With ωB97M-V//ωB97X-D3(BJ), we obtain for gas-phase elimination of an atomic chlorine anion from WCl4Br⁻ to leave WCl3Br (remark: not checked against measurements) a dissociation energy D_0 of 2.67 eV.

Calculations on substitutional Br on the O site in α-alumina (space group No. 167) (chemical potentials referenced to the elemental phases) with r²SCAN with HSE06 band edges (remark: not checked against measurements) yield a formation energy for EF in the middle of the band gap of 9.15 eV and an energetically most favorable charge state, Fermi level halfway between VBM and CBM of 1 e.

Calculations on the reaction Hf(CH3CN)* + CH3CN(g) → Hf(CH3CN)2* at a top Hf atom (originally bonded to already come out onto the surface, 6.3 Å from its site, and has 6 F) on fluorinated (-111) surface of monoclinic HfO2 with 18.3 F atoms per nm² (on a reconstructed surface, cell area 1.31 nm²) with ωB97M-V//r²SCAN+rVV10 (remark: not checked against measurements; the surface has many rebuilt forms, and lower ones may exist; the surface is metastable, as it has a lower form) yield a reaction energy of the ligand's uptake of -1.63 eV.

With r²SCAN, we obtain for a Zn atom (bonded to 4 O at 1.91 to 2.01 Å) in amorphous In-Ga-Zn oxide (In:Ga:Zn = 2:1:2) (defect-free, quenched sample 2) (remark: such values missed their lab check; a learned potential made the glass) a nuclear quadrupole coupling constant C_Q of ⁶⁷Zn of 21.6 MHz and a quadrupolar asymmetry parameter ηQ of 0.61.

Calculations on substitutional Se on the N site in aluminum nitride (AlN) (charge +1, atom: Al with 3 N at 1.86 Å and 1 Se at 2.34 Å, 2.3 Å from the defect) with r²SCAN ΔSCF (remark: such values missed their lab check, which had only other elements) yield a ΔEB(Al 2p) relative to the perfect crystal of 0.67 eV, an initial-state Al 2p binding-energy shift with respect to the pristine crystal of 0.80 eV and a final-state contribution to the Al 2p core-level shift relative to the perfect crystal of -0.13 eV.

With harmonic transition-state theory on optB88-vdW//rev-vdW-DF2, we obtain for NH2* → NH* + H* on N-precovered, Si-terminated tetragonal MoSi2(112) (9.7 N/nm²) (lateral cell area: 1.24 nm²) (remark: the same calculation in rev-vdW-DF2 missed its lab check on clean surfaces' barriers; the surface itself rearranges; the layer rearranges into a lower form than its reference; the layer has a lower arrangement that the search missed; the barrier may be too high, as the path starts above the reactants' lowest state; may include a further rebuilding of the surface; the barrier may be too low, as DFT didn't follow the whole path) a log10(k_rev/s⁻¹) at 300 °C, per site at unit coverages of -8.3.

Calculations on dissociative electron attachment to gas-phase InBr3(CO) yielding InBr2(CO)⁻ + Br with B2GP-PLYP-D3(BJ)//ωB97X-D3(BJ) (remark: not checked against measurements) yield a thermochemical reaction threshold ΔE(0 K) of 0.00 eV.

Calculations on the gas-phase reaction Ti(NMe2)3(OEt) → TiH(NMe2)3 + MeCHO with r²SCAN-D4//PBE0-D3(BJ) (remark: not checked against measurements; the saddle lies below the separated products) yield a ΔH‡_298K for a single step of 221.2 kJ/mol.

Calculations on the Si vacancy in β-silicon nitride (space group No. 176) (charge state -4, free-carrier scattering neglected, defect concentration 1 × 10²⁰ cm⁻³, directionally averaged) with r²SCAN + T-matrix and Boltzmann transport (remark: this method missed its lab check on dopants that give free carriers; the defect's scattering is probably a little low; this method makes the pure crystal's conductivity far too high; a lower structure may have been missed; this charge state may not be the stable one) yield a phonon thermal conductivity at 300 K with mean free paths limited to 20 nm by boundary scattering of 15.2 W/(m K), a phonon thermal conductivity at 300 K with mean free paths limited to 100 nm by boundary scattering of 27.7 W/(m K) and a phonon thermal conductivity at 300 K with mean free paths limited to 1000 nm by boundary scattering of 50.9 W/(m K).

Calculations on the reaction Ti(CH3CH(CH3)O)4(NH)* + H* → Ti(CH3CH(CH3)O)3(NH)* + CH3CH(CH3)OH* on N/Ti-terminated TiN(100) with harmonic transition-state theory on optB88-vdW//rev-vdW-DF2 (remark: the same calculation in rev-vdW-DF2 missed its lab check on barriers; the saddle is only one stage's, and another may be higher; DFT didn't follow the whole path) yield a log10 of the forward rate constant in s⁻¹ at 200 °C, per site at unit coverages of 1.4, a log10 of the forward rate constant in s⁻¹ at 300 °C, per site at unit coverages of 3.5, a log10 of the forward rate constant in s⁻¹ at 400 °C, per site at unit coverages of 4.9 and a log10(k_rev/s⁻¹) at 300 °C, per site at unit coverages of 7.7.

With rev-vdW-DF2, we obtain for SiI4 on the bare rhodium (111) surface (coverage 1.01 per nm², reacted: split into SiI (on Rh) and 3 × I (on Rh), 3 I-Si bonds opened) a shortest Si(adsorbate)-Rh(surface) bond length of 2.29 Å.

With r²SCAN+rVV10 on rescaled rev-vdW-DF2 geometries, we obtain for substitutional Ta at a lattice site 0.7 Å below the stepped Ir(211) surface (remark: the same calculation in rev-vdW-DF2 missed its lab check on pure metals) a substitution energy E_sub (Ta on the Ir site, elemental solid reference states) of -2.33 eV and a seg. energy (ref. like site at depth 4.6 Å, negative favors this site) of -0.20 eV.

With PBEsol ΔSCF on HSE06 geometries, we obtain for a Hf atom (bonded to 6 O at 2.03 to 2.21 Å; 5.7 Å into the amorphous HfO2 from the interface) in a stack of amorphous La2O3 on amorphous HfO2 (remark: atoms' shifts narrowly missed their lab check; one small model of the interface; the frozen core made Hf's shifts 21% too large in test molecules) a Hf 4f binding energy shift relative to the average inside the amorphous HfO2 of 0.02 eV, an initial-state (IS) term of the Hf 4f core-level shift (CLS) with the mean line inside the amorphous HfO2 taken as zero of 0.01 eV and a final-state (relaxation) component of the Hf 4f chemical shift referenced to the mean peak position inside the amorphous HfO2 of 0.01 eV.

Calculations on the gas-phase DEA pathway of MnBr(CO)5 with MnBr(CO)4⁻ as the ionic fragment and CO as the neutral fragment with r²SCAN-D4//ωB97X-D3(BJ) (remark: not checked against measurements) yield a thermochemical reaction threshold ΔE(0 K) of -1.31 eV.

Calculations on an In atom (bonded to 5 O; 3.74 Å from the defect) at an O vacancy (charge +2; the missing O was bonded to 1 In, 1 Ga and 1 Zn; nearest metals In at 2.3 Å, Zn at 2.5 Å, Ga at 2.7 Å, In at 3.4 Å and In at 3.5 Å) in amorphous 1:1:4 indium-gallium-zinc oxide with r²SCAN (remark: not checked against measurements; a learned potential made the glass; without the cell's charged background, about 0.2 eV higher per unit of positive charge; with the core hole its sign may differ) yield an initial-state indium 1s core-electron binding energy minus its mean value in the film without defects of 0.41 eV and an In 1s BE shift (initial state only, same atom, defective minus pristine) of 0.05 eV.

With transition-state theory with Eckart tunneling on ωB97M-V//ωB97X-D3(BJ), we obtain for the gas-phase reaction Al(CH3CH(CH3)O)(CH3)2 + SiF(OH)(OSiH3)2 → Al(OSiF(OSiH3)2)(CH3CH(CH3)O)(CH3) + CH4 (second reactant: a molecular model of a silanol beside a fluoride; surface modeled: silica) (remark: not checked against measurements; overstated, as the saddle lies below the reactants) a log10 of the ratio of reaction rate to collision rate at 100 °C in the high-pressure limit of -4.7, a log10 of the ratio of reaction rate to collision rate at 200 °C in the high-pressure limit of -5.6, a log10 of the ratio of reaction rate to collision rate at 300 °C in the high-pressure limit of -6.2 and a log10 of the ratio of reaction rate to collision rate at 400 °C in the high-pressure limit of -6.6.

With HSE, we obtain for a substitutional fluorine impurity (F_O) in an amorphous oxide of In and Ga in the atomic ratio 1:5 (3-fold O site, pre-defect distances 1.83/1.85 Å to Ga and 2.13 Å to In) (remark: a learned potential made the glass; not checked against measurements; one site in one model; the ion has left its site, so it's more like an interstitial near a neutral vacancy) an E_CBM - E(+1/-1) of -0.28 eV.

Calculations on an N atom (in a molecule with no bond to the surface; bonded to H, C and N; donating an H bond to O) of intact adsorbed 1,2,4-triazole on amorphous SiO2 with 4.1 Si-CH3 per nm² (coverage 0.69 per nm²) with r²SCAN on r²SCAN+rVV10 geometries (remark: one small patch, and a learned potential made the glass) yield a ground-state partial charge on N from Bader analysis of -0.91 e, a final-state partial charge on N from Bader analysis, including the charge of the core hole of -1.02 e and a gain in QTAIM electron population of the adsorbate due to the core hole (exaggerates the charge transfer) of 0.10.

With transition-state theory on optB88-vdW//r²SCAN+rVV10, we obtain for B2H6 adsorbed on adsorbate-free Ge(100) with p(2×2) dimer buckling (supercell area 1.28 nm², p_gas = 10 Pa) (remark: not checked against measurements) a lg θeq for molecular adsorption at 250 °C, with no reactions considered of -7.3.

With optB88-vdW//rev-vdW-DF2, we obtain for HF adsorbed on Si-terminated NiSi2(111) (remark: the same calculation in rev-vdW-DF2 missed its lab check) an Ead (negative = bound) of -0.21 eV.

Calculations on gaseous TiCl4(AsH3) (name: (arsine)tetrachlorotitanium) with binary-encounter-Bethe (BEB) theory on Hartree-Fock orbitals with an ωB97M-V threshold (remark: not checked against measurements; Hartree-Fock's electronic state may differ from DFT's) yield a total electron ionization cross section at 100 eV of 18.8 Å², a total electron ionization cross section at 200 eV of 14.6 Å², a total electron ionization cross section at 500 eV of 8.39 Å² and a total electron ionization cross section at 1000 eV of 5.05 Å².

With transition-state theory on rev-vdW-DF2//r²SCAN+rVV10, we obtain for the reaction Hf(MeCp)2Me(OMe) → C14H19HfO* + H* (by C-H scission; Hf(MeCp)2Me(OMe) = methoxo(methyl)bis(methylcyclopentadienyl)hafnium) at a full inhibitor layer of butanal (bound by butanal → C4H7O* + ½ H2; 4.0 per nm²) on clean (110) surface of tungsten (supercell area 1.48 nm², p_gas = 10 Pa) (remark: not checked against measurements; a product has no bond to the surface, and might desorb; with estimated vibrations) a log10(k_rev/s⁻¹) at 250 °C of 4.8.

Calculations on a defect pair of a Si-site vacancy and substitutional Ti on the Si site in 4H-silicon carbide (space group No. 186) (4H polytype, charge -3, spin 1/2, on the hexagonal site of Si and the quasi-cubic site of Si, about C1 symmetry) with DD-PBE0 on HSE06 geometries yield a spin population summed over all C atoms of 0.94 electrons, a spin population summed over all Si atoms of 0.05 electrons and a spin population summed over all Ti atoms of 0.01 electrons.

Calculations on gaseous TiFCl2 (name: dichlorofluorotitanium) with ωB97M-V//ωB97X-D3(BJ) yield an E(cation//cation) − E(cation//neutral) of -0.32 eV and an energy change of the anion on relaxation from the neutral geometry of -0.40 eV.